Computed values

| crystal | space group | case | method | magnetization M [μB/atom] |
|---|---|---|---|---|
| iron palladium(10$\bar{1}$0) surface | R$\bar{3}$m | film thickness 5.5 Å | PBE | 1.7 |